Calculated properties

amorphous SiO2 with 4.1 OH groups/nm², B atom (in BH2; bonded to 2 H, and to O of the surface) of reacted BH3 (split into BH2 (on O) and H (on Si)), surface coverage 0.69 nm⁻² by r2SCAN ΔSCF on r2SCAN+rVV10 geometries (remark: its lab check passed, but had no case like this; one small patch, and a learned potential made the glass; the surface is metastable, as it has a lower form; other products may be lower) => boron 1s ionisation energy referred to the adsorbate-free surface's vacuum level after calibration against a single measured line 197.32 eV